monoclinic YScTa2O8 (space group C2), oxygen-site sulfur (site 4 of 4), 1 in 16
functional: r2SCAN
unit-cell parameter a: 7.032 Å
unit-cell parameter b: 10.98 Å
lattice parameter c: 5.101 Å
avg. dopant–NN distance: 2.368 Å
relative variation of the volume per atom: 4.961 %

tetragonal Nb4N5 (space group I4/m), nitrogen-site phosphorus (5-fold site), 1 in 20
functional: WC
remark: doubtful: it includes the strain energy of another functional's geometry
substitutional energy: 3.39 eV

trigonal Sc3PdCu8 (space group P3m1)
functional: r2SCAN
unit-cell parameter a: 4.918 Å
lattice parameter c: 8.082 Å

(010) monoclinic SnZnO2 surface (space group Pm), 5.1 Å film
functional: HSE03
E_vac − E_VBM: 5.34 eV

tetragonal ZrNi5Si (space group P4/mmm), nickel-site iron (12-fold site), 1 in 20
functional: MACE-MPA-0 (machine-learned potential)
substitutional energy: 0.82 eV

trigonal Y2ScGa6 (space group P-31m), neutral scandium vacancy defect, 54-atom cell
functional: HSE06
density of states N(E) averaged over approximately EF ± 0.4 eV: 0.335 states/eV per atom

ZrNb2MoS8 (space group P3m1)
functional: r2SCAN
density of states N(E) averaged over approximately EF ± 0.4 eV: 0.290 states/eV per atom
spin polarization near EF: -32.95 %
highest spin moment of any atom: 0.516 Bohr magnetons

YCu6Ga6 (space group C2/m), Hg substituting for Ga (site 3 of 3), 1 in 12
functional: SG4
remark: doubtful: it includes the strain energy of another functional's geometry
substitutional energy: 0.77 eV